First-principles data

Formula & Space group & Case & Method & Remark & Result \\
\hline
InGa$_{2}$Al$_{3}$P$_{6}$ & P-4m2, No. 115 & neutral antisite P on the Al sublattice (site 2 of 2), supercell size: 24 atoms, reference: pure elements & DFT (PBEsol) & - & formation energy 2.82 eV \\
Ti$_{5}$MoSe$_{8}$ & Pm, No. 6 & middle impurity pair & DFT (PBEsol) & - & density of states within about 0.4 eV of the Fermi level 0.549 states/eV per atom; interaction energy of the pair (negative for attraction) -0.024 eV \\
MgAg$_{2}$GeO$_{4}$ & I-4, No. 82 & (100) facet, 12.5 Å thick layer & HSE12s & - & ionization energy 7.19 eV \\
ZrNb2WN4 & P3m1 & - & DFT (r2SCAN) & - & lattice constant a 2.978 Å; lattice constant c 11.27 Å \\
Ni$_{2}$AuIn$_{2}$ & P4/mbm, No. 127 & (101) facet, 12.0 Å thick layer & AM05 & doubtful: it includes the strain energy of another functional's geometry & surface energy 1.47 J/m² \\
TeO3 & C2/m & sheet, 3 layers & r2SCAN+D3(BJ) & - & electron affinity 6.50 eV \\
Sc$_{10}$Ga$_{3}$As$_{3}$ & P-62m, No. 189 & Zn incorporated on the Ga sublattice, 1 of 6 replaced & hybrid DFT (HSE06) & - & density of states within about 0.4 eV of the Fermi level 0.479 states/eV per atom \\
KAgRuF$_{6}$ & P312, No. 149 & - & mBEEF & doubtful: the cell's symmetry or starting geometry may have kept it from a lower structure & largest spin moment on one atom 1.561 μB \\